DFT results

Crystal & Space group & Case & Functional & Result & observed \\
\hline
tetragonal Au2C4KRb & P-4m2, #115 & - & TPSS & reciprocal of the direction-averaged inverse hole effective mass 0.763 mₑ; excess enthalpy over a mechanical mixture of P42/mmc KAuC2 and P42/mmc RbAuC2 -0.747 meV atom⁻¹ & - \\
Pt2Si & I4/mmm & +1% uniaxial strain along [001] & AM05 & density of electronic states g(E) within roughly 0.2 eV on either side of the Fermi level 0.243 states/eV per atom; average v_F 10.80 10⁵ m/s; energy relative to the unstrained structure 0.903 meV atom⁻¹; uniaxial stress (+ tensile, − compressive) 1.933 GPa & - \\
Ta2ZrWC2 & P3m1 & on the lattice of Ta2NbWC2 & DFT (LDA) & density of electronic states g(E) within roughly 0.2 eV on either side of the Fermi level 0.325 states/eV per atom & - \\
HgSnF6 & R-3 & on the lattice of HgPbF6 & DFT-PBEsol & static k value 7 & - \\
orthorhombic Co5Pt & Cmmm, #65 & - & DFT-r2SCAN & enthalpy of formation -0.1 eV atom⁻¹ & - \\
Ga4AsSb3 & P-4m2 & - & DFT-r2SCAN & arithmetic mean of the Voigt and Reuss shear moduli 36.98 GPa; VRH-averaged elastic modulus E 91.45 GPa; C11 114.3 GPa; C12 19.14 GPa; C13 40.36 GPa & - \\
SiGe & P-4m2 & +3% uniaxial strain along [100] & HSE12s & calculated E_gap 0.7 eV & Si0.5Ge0.5 (alloy, amorphous): optical gap 1.43 eV (film, hydrogenated a-Si,Ge:H, about 50 at.% Ge, magnetron sputtered, Tauc plot) \\
orthorhombic Ag4Au3 & Immm, #71 & +3.6% uniaxial strain parallel to [010] & MACE-MPA-0 (machine-learned potential) & energy relative to the unstrained structure 3.499 meV atom⁻¹; uniaxial stress (+ tensile, − compressive) 1.813 GPa & - \\